Computed values

Mn2InAl [P4/mmm]; MACE-MPA-0 (machine-learned potential); Voigt–Reuss–Hill shear modulus: 54.06 GPa; modulus of elasticity (Hill average): 139.3 GPa; elastic constant C11: 147.6 GPa; elastic constant C12: 74.92 GPa; elastic constant C13: 96.84 GPa; elastic constant C33: 164.3 GPa